Computed values

Crystal, System, Method, Remark, Result
In-Zn-O in the amorphous phase (In:Zn at. ratio 2:1), "In atom (bonded to 6 O; 2.75 Å from the defect) (the higher in coupling of 2 such) at interstitial H (charge -1; as a hydroxyl; nearest metals In at 2.4 Å, In at 2.7 Å, In at 2.7 Å, In at 2.8 Å and Zn at 2.8 Å)", LAK on r2SCAN geometries, "such values missed their lab check, which had only other elements; a learned potential made the glass; the structure isn't a minimum in HSE06; it may ionize in a larger cell; metals trap two of the electrons, and in HSE06 such forms are almost never as stable as charge +1", quadrupole coupling C_Q of ¹¹⁵In -165 MHz
amorphous In-Ga oxide (In:Ga = 2:1), "In atom (bonded to 5 O; 3.84 Å from the defect) at an O vacancy holding one H (charge -1; as H on metal; the missing O was bonded to 2 In and 1 Ga; nearest metals In at 1.6 Å, Ga at 1.8 Å, In at 2.2 Å, In at 3.5 Å and In at 3.5 Å)", HSE06 on r2SCAN geometries, "such values missed their lab check, which had only other elements; a learned potential made the glass; it may ionize in a larger cell; metals trap two of the electrons, and in HSE06 such forms are almost never as stable as charge +1", quadrupole coupling C_Q of ¹¹⁵In 191 MHz
In-Zn-O in the amorphous phase (In:Zn at. ratio 5:1), "In atom (bonded to 6 O at 2.16 to 2.27 Å), defect-free, quenched sample 3", r2SCAN, "such values missed their lab check, which had only other elements; a learned potential made the glass", quadrupole coupling C_Q of ¹¹⁵In 118 MHz; field-gradient asymmetry η 0.64
amorphous oxide with a metal composition of In:Ga:Zn = 3:2:1, "In atom (bonded to 5 O; 3.20 Å from the defect) at an O vacancy (charge 0; the missing O was bonded to 3 In and 1 Zn; nearest metals In at 1.9 Å, Zn at 1.9 Å, In at 2.1 Å, In at 3.2 Å and Zn at 3.5 Å)", LAK on r2SCAN geometries, "such values missed their lab check, which had only other elements; a learned potential made the glass; it may ionize in a larger cell", quadrupole coupling C_Q of ¹¹⁵In 316 MHz
amorphous In-Ga-Zn oxide (In:Ga:Zn = 3:1:1), "In atom (bonded to 5 O and 1 H; to 5 O without the defect; 2.40 Å from the defect) at an O vacancy holding one H (charge -1; as H on metal; the missing O was bonded to 4 In; nearest metals In at 2.1 Å, In at 2.1 Å, In at 2.5 Å, In at 2.6 Å and In at 2.8 Å)", LAK on r2SCAN geometries, "such values missed their lab check, which had only other elements; a learned potential made the glass; it may ionize in a larger cell; metals trap two of the electrons, and in HSE06 such forms are almost never as stable as charge +1", quadrupole coupling C_Q of ¹¹⁵In -248 MHz
In-Ga-O in the amorphous phase (In:Ga at. ratio 3:1), "In atom (bonded to 6 O; 3.06 Å from the defect) at interstitial H (charge +1; as a hydroxyl; nearest metals Ga at 2.5 Å, In at 2.6 Å, In at 2.9 Å, In at 3.0 Å and In at 3.1 Å)", HSE06 on r2SCAN geometries, "such values missed their lab check, which had only other elements; a learned potential made the glass", quadrupole coupling C_Q of ¹¹⁵In 114 MHz